DFT results

We ran B2GP-PLYP-D3(BJ)//ωB97X-D3(BJ) on the fragmentation of gaseous CF3CHFCF3 into CF3CHF and CF3⁻ upon electron capture (parent molecule: 1,1,1,2,3,3,3-heptafluoropropane) (remark: not checked against measurements) and found that its thermochemical onset at 0 K is 2.18 eV. When water attack that cleaves the Sn–N bond of the oxidized tin nitride surface model Sn(OH)3-NHSn(OH)3 in an aqueous medium (extra explicit H2O: 3, medium: pure water, reaction: hydrolysis) is calculated with r2SCAN-D4/SMD//B3LYP-D4 (remark: this method missed its lab check; includes the metal's uptake of water; the metal may hold too few waters; forms with a further bridge, which can be much lower, were left out), the ΔGRC relative to isolated reactants (T = 25 °C) is -109.7 kJ mol⁻¹, the ΔGTS relative to the free reactants for Sn–N bond scission at 25 °C is -54.2 kJ mol⁻¹ and the G(product complex) − G(separated reactants) at 25 °C is -110.9 kJ mol⁻¹. When gas-phase SiH2Cl2 activation by PtCl2(CO)2 through oxidative addition to yield Pt(SiH2Cl)Cl3(CO)2 is calculated with transition-state theory with Eckart tunneling on PBE0-D3(BJ)//ωB97X-D3(BJ) (remark: the same calculation in ωB97M-V missed its lab check on rates; part of the path wasn't followed, so the barrier may be higher; may be far slower at low pressure), the common logarithm of the high-pressure limiting rate coefficient in cm³ molecule⁻¹ s⁻¹ at 100 °C is -40.6, the common logarithm of the high-pressure limiting rate coefficient in cm³ molecule⁻¹ s⁻¹ at 200 °C is -35.2, the common logarithm of the high-pressure limiting rate coefficient in cm³ molecule⁻¹ s⁻¹ at 300 °C is -31.7 and the common logarithm of the high-pressure limiting rate coefficient in cm³ molecule⁻¹ s⁻¹ at 400 °C is -29.2. When gaseous MoCp(NH2) (name: amido(cyclopentadienyl)molybdenum) is calculated with ωB97M-V//ωB97X-D3(BJ), the change in cation energy upon geometry optimization from the neutral structure is -0.25 eV and the ΔE_relax (anion, neutral geometry → anion geometry) is -0.05 eV. We ran rev-vdW-DF2//r2SCAN+rVV10 on H2Se adsorbed on Si(100)-(2×1), with one OH and one H on each dimer, and every OH on the same side of the row (coverage 0.85 per nm², intact) (remark: not checked against measurements) and found that its adsorption energy E_ads (negative = exothermic) is -0.39 eV. When aluminum nitride (P63mc, no. 186) (hexagonal wurtzite, tensile loading parallel to [2-1-13], cell otherwise free to deform) is calculated with r²SCAN, the separation of the aluminum–nitrogen neighbours most extended by the load at 25% applied tensile strain is 2.157 angstrom and the separation of the aluminum–nitrogen neighbours most extended by the load at 26.2% applied tensile strain is 2.184 angstrom. We ran transition-state theory on r2SCAN+rVV10 (no better than guessing on published processes) on the initial uptake of MoOF4 after the inhibitor aniline (100 Pa; a layer with a one-molecule gap in each cell wherever it stays) on clean TiN(100) vs. a-SiO2 with 4.1 OH/nm² (under 10 Pa of precursor) (remark: this method missed its lab check on sticking probabilities; first steps on ideal surfaces, not a film's selectivity; one patch of a glass that a learned potential made; the slab has a lower form; this approach missed its lab check on selectivity; uptake on TiN(100) may be too high) and found that its log₁₀ of the uptake-rate ratio of TiN(100) to SiO2 at 250 °C is 0.0, its log₁₀ of the uptake-rate ratio of TiN(100) to SiO2 at 400 °C is 0.5 and its log₁₀ of the uptake-rate ratio of TiN(100) to SiO2 at 550 °C is 1.1. When thiophene adsorbed on amorphous Al2O3 with 7.2 OH per nm² (1.11 nm² cell, gas at 10 Pa) is calculated with transition-state theory on HSE06-D3(BJ)//r2SCAN+rVV10 (remark: not checked against measurements; includes a surface proton's move; one patch of a glass that a learned potential made; the slab has a lower form), the log10(equilibrium coverage) of the molecularly adsorbed species at 250 °C, as a fraction of sites and with reactions neglected is -4.2. When CHOH(a) → CH(a) + OH(a) on the molybdenum (110) surface is calculated with harmonic transition-state theory on r2SCAN+rVV10//rev-vdW-DF2 (remark: the same calculation in rev-vdW-DF2 missed its lab check on barriers), the log10 of the forward rate constant in s⁻¹ at 200 °C is 11.3, the log10 of the forward rate constant in s⁻¹ at 300 °C is 11.7, the log10 of the forward rate constant in s⁻¹ at 400 °C is 12.0 and the log10 kb (s⁻¹ per site, unit coverages) at 300 °C is -10.0. When the aqueous cleavage of the Ge-Ge bond of Ge(GeH3)F2-GeH3 (a cluster model of germanium) by OH⁻ (3 further explicit waters, etchant at 1 mol/L, associative path) is calculated with LC-ωPBE-D3(BJ)/SMD//B3LYP-D4 (remark: this method missed its lab check; the change with temperature is unreliable; ωB97M-V's barriers for Ge and SiGe are far above those from measured etch rates), the log10 of the pseudo-first-order Eyring rate constant per bond in s⁻¹ at 80 °C and 1 mol/L etchant is -3.8. When tungsten carbide (P-6m2, no. 187) (WC structure, under uniaxial tensile stress along [2-1-10]) is calculated with r²SCAN, the lateral strain ε_lat normal to the plane containing the load axis and [0001] at 15% longitudinal tensile strain is -4.5 %, the lateral strain ε_lat normal to the plane containing the load axis and [0001] at 17.5% longitudinal tensile strain is -5.4 %, the lateral strain ε_lat normal to the plane containing the load axis and [0001] at 20% longitudinal tensile strain is -6.2 %, the lateral strain ε_lat normal to the plane containing the load axis and [0001] at 22.5% longitudinal tensile strain is -7.2 %, the lateral strain ε_lat normal to the plane containing the load axis and [0001] at 25% longitudinal tensile strain is -8.5 % and the lateral strain ε_lat normal to the plane containing the load axis and [0001] at 27.5% longitudinal tensile strain is -9.7 %. When a C atom (bonded to H and 2 C, and to 2 Ru of the surface; one of 3 alike) of intact adsorbed Mo(C6H6)2 on clean Ru(0001) (adsorbed at an areal density of 0.99/nm²) is calculated with r2SCAN on r2SCAN+rVV10 geometries (remark: partly dissociated, with a bond stretched by over 18%; at best metastable, as a reacted form is lower), the Q_Bader of C (ground state) is -0.17 e, the net Bader charge of the core-ionized carbon atom, core-hole charge included is -1.18 e and the gain in QTAIM electron population of the adsorbate due to the core hole (exaggerates the charge transfer) is 0.90. We ran LC-ωPBE-D3(BJ)/SMD//B3LYP-D4 on Si-O bond breaking (Hf silicate cluster: Si(OH)3-OHf(OH)3, attacking species: H2O, assisting species: H3PO4, solvent: water) (microsolvated by 3 extra waters, 1 mol/L etchant, associative route) (remark: this method missed its lab check; the change with temperature is unreliable; the metal has fewer neighbors than in many solids, so may react far more easily than its film; the metal may hold too few waters; forms with a further bridge, which can be much lower, were left out) and found that its log10 of the pseudo-first-order Eyring rate constant per bond in s⁻¹ at 80 °C and 1 mol/L etchant is 0.5 and its log10 of the pseudo-first-order Eyring rate constant per bond in s⁻¹ at 160 °C and 1 mol/L etchant is 2.5. When the reaction RhH(PF3)4(g) + 2 SiH3Cl(g) → RhSi(s) + 4 PF3(g) + SiCl2(g) + 7/2 H2(g) is calculated with RPBE//rev-vdW-DF2 (remark: this method missed its lab check, putting depositions too far uphill), the reaction energy (electronic) is 1.24 eV, the Gibbs reaction energy at 200 °C, all gases at 1 bar each is -2.79 eV, the Gibbs reaction energy at 300 °C, all gases at 1 bar each is -3.54 eV and the Gibbs reaction energy at 400 °C, all gases at 1 bar each is -4.28 eV. We ran RPBE on an isolated N adatom on the clean (001) surface of tetragonal β-Mo2N-type W2N (remark: not checked against measurements; the adatom is metastable, as it's lower once it enters or rearranges the surface; the surface is metastable, as it has a lower form) and found that its energy of adsorption from the free atom (negative for stable adsorption) is -5.548 eV. When the gas-phase ion-pair formation e⁻ + SiCl3(StBu) → SiCl3⁻ + StBu⁺ (rearranged) + e⁻ is calculated with PBE0-D3(BJ)//ωB97X-D3(BJ) (remark: not checked against measurements), the thermochemical onset at 0 K is 7.14 eV. When RuO4 adsorbed on SiOCH model surface of methylated a-SiO2 (2.8 Si-CH3/nm², 1.4 OH/nm²) (lateral cell area 1.45 nm², under 10 Pa of gas) is calculated with transition-state theory on optB88-vdW//r2SCAN+rVV10 (remark: not checked against measurements; a lower, reacted state exists; one patch of a glass that a learned potential made; the slab may have a lower form), the log10(equilibrium coverage) of the molecularly adsorbed species at 250 °C, as a fraction of sites and with reactions neglected is -5.6. We ran r²SCAN on polar orthorhombic HfO2 containing Ce on 6.25% of the cation sites in a planar arrangement, adjacent cation planes normal to the b axis being filled in turn (Pbcm-mediated uniform switching, O displaced through the metal planes, Hf30Ce2O64 supercell, no external stress) (remark: the same calculation in r2SCAN+rVV10 missed its lab check; real films switch at far lower fields) and found that its forward-switching intrinsic Ec, from the steepest gradient of the energy–polarization path is 17.7 MV/cm and its backward intrinsic coercive field (maximum-slope estimate from the switching path) is 17.8 MV/cm. We ran scalar-relativistic CCSD(T) on a neutral Zn atom interacting with a neutral Y atom in vacuum (lowest state found, classical two-body scattering using the repulsive portion of V(R), COM collision energy) (remark: not checked against measurements; less sure, as one determinant describes the pair poorly) and found that its transport cross section at 100 eV is 4.11 Å², its transport cross section at 300 eV is 2.50 Å², its transport cross section at 1000 eV is 1.39 Å² and its transport cross section at 3000 eV is 0.740 Å². We ran scalar-relativistic Hartree-Fock on a neutral Te atom interacting with a neutral Au atom in vacuum (state: lowest found, energy reference: free atoms) (remark: not checked against measurements) and found that its energy relative to the separated atoms at R = 1.5 Å is 38.47 eV, its energy relative to the separated atoms at R = 1.6 Å is 24.53 eV, its energy relative to the separated atoms at R = 1.8 Å is 9.374 eV, its energy relative to the separated atoms at R = 2 Å is 2.850 eV, its energy relative to the separated atoms at R = 2.2 Å is 0.154 eV and its energy relative to the separated atoms at R = 2.4 Å is -0.807 eV. When an unsaturated bond on a Si atom bonded to three N atoms, close to the interface of Si3N4 on the polar faces of GaN (5.1 Å into the amorphous Si3N4 from interface 2, the N face, (000-1), of GaN against Si3N4, total charge 0, reaction: among the atoms of Si-H + NH3, a step that breaks Si-H, Si-H and N-H and forms Si-H, Si-H and H-N) is calculated with RPBE (remark: one path at one site in one model; a more direct path may be much lower; not checked against measurements), the transition state (TS) energy with the non-interacting neutral passivated defect and NH3 gas molecule as the reference is 3.33 eV. We ran r²SCAN on the 13 non-hydroxyl O atoms (those within 4 Å of the defect) at interstitial H (charge +1; as a hydroxyl; nearest metals Ga at 2.4 Å, Zn at 2.5 Å, Zn at 2.8 Å, Zn at 2.9 Å and Zn at 2.9 Å) in amorphous In-Ga-Zn oxide (In:Ga:Zn = 1:3:2) (remark: not checked against measurements; a learned potential made the glass; without the cell's charged background, about 0.2 eV higher per unit of positive charge) and found that its average initial-state O 1s BE shift vs. the same atoms in the defect-free cell is 0.08 eV. When the point defect Al_Hf in hafnium oxide (P42/nmc, no. 137) is calculated with r2SCAN with HSE06 band edges (remark: this method missed its lab check), the most positive stable charge state is 1 e and the lowest value of q among the stable charge states is -1 e. When antipolar orthorhombic (Pbca) Hf0.5Zr0.5O2 with Ge on 6.25% of the cation sites (clamped to the polar phase's (001) plane at +3% biaxial strain, in its own lowest orientation, one quasi-random Hf15Zr15Ge2O64 cell) is calculated with r2SCAN+rVV10, the average effective coordination number of O is 3.3 and the mean bond distance of O to its bonded neighbours is 2.136 angstrom. We ran r2SCAN+rVV10 on AP-stacked bilayer HfS2 along the sliding path from AbC AcB to AbC BaC (layers pressed together at 1 GPa, registry given from bottom to top, anions as capital letters) (remark: not checked against measurements) and found that its a (fixed at the monolayer value) is 3.627 angstrom, its change in electrostatic potential difference across the slab (vacuum above minus vacuum below) is -71.8 mV, its switchable P_2D (half the absolute change in vertical dipole per area) is 0.318 pC/m, its sliding activation barrier Ea is 17.42 meV per unit cell, its E_barrier/A for interlayer sliding is 1.529 meV Å⁻² and its τ_max for interlayer sliding is 366 MPa. We ran r²SCAN on amorphous In-Si-Zn oxide (In:Si:Zn = 3:1:2) (remark: a learned potential made the glass; not checked against measurements) and found that its ⟨me*⟩ is 0.265 m0, its electronic dielectric constant ε∞ is 3.94 and its density is 5.81 g/cm³. When the aqueous Si(CH2SiH3)2(OH)-CH2SiH3 + H3O⁺ acid hydrolysis reaction (Si–C cleavage, cluster model of SiC or SiCO) (1 M etchant, +3 explicit H2O, dissociative route) is calculated with LC-ωPBE-D3(BJ)/SMD//B3LYP-D4 (remark: this method missed its lab check; in ωB97M-V/SMD it lies below a neighboring minimum, so is no barrier from that side; probably too high, as the hydronium must stay beside the bond), the Gibbs free energy of TS2 (Si–C bond cleavage with H transfer) relative to the separated reactants at 25 °C is 139.6 kJ mol⁻¹ and the ΔG‡ for H transfer via TS3 measured from the separated reactants at 25 °C is 123.9 kJ mol⁻¹. When an isolated pair of neutral O and Cl atoms (lowest electronic state found, classical scattering by the repulsive part of the potential, Cl striking O at rest, by laboratory energy) is calculated with scalar-relativistic r2SCAN (remark: not checked against measurements), the Sn at 322 eV is 277 eV Å², the Sn at 965 eV is 494 eV Å², the Sn at 3216 eV is 696 eV Å² and the Sn at 9647 eV is 828 eV Å². We ran r2SCAN+rVV10//rev-vdW-DF2 on the reaction CHCHCHO* → CHCHCH* + O* on Cu(111) (remark: not checked against measurements) and found that its reaction energy with each species adsorbed separately is 0.30 eV. When an H atom (neighbours In at 2.02 Å (which has 5 O), In at 2.16 Å (5 O), In at 2.32 Å (4 O); nearest O at 2.53 and 2.81 Å) at an O vacancy holding one H (charge 0; as H on metal; the missing O was bonded to 3 In; nearest metals In at 2.0 Å, In at 2.3 Å, In at 2.5 Å, In at 3.0 Å and In at 3.5 Å) in amorphous In-Ga-Zn-O (In:Ga:Zn = 3:2:1) is calculated with LAK on r2SCAN geometries (remark: not checked against measurements; a learned potential made the glass; it may ionize in a larger cell; this form is never the stable one in HSE06), the isotropic ¹H HFCC is 92 MHz, the smallest-magnitude eigenvalue of the ¹H hyperfine matrix is 87.0 MHz, the A_mid(¹H) (hyperfine principal value of intermediate magnitude) is 88.0 MHz and the ¹H hyperfine coupling tensor principal component (largest in magnitude) is 101 MHz. We ran ωB97M-V//ωB97X-D3(BJ) on the fragmentation of gaseous SiH(NiPr2) into SiH and NiPr2⁻ upon electron capture (remark: not checked against measurements) and found that its thermochemical onset at 0 K is 3.32 eV. We ran B3LYP-D4/C-PCM with no outer waters on aqueous [Ga(C2H3N3)(H2O)5]³⁺ (octahedral, singlet, ligand bound by 1 ring N, protonated at ring N; ligand, in any protonation state: 1,2,4-triazole) and found that its O–H bond length of the H with the most positive partial charge is 0.974 angstrom, its zero-point energy (ZPE) is 498.6 kJ mol⁻¹ and its coordination number of Ga is 6.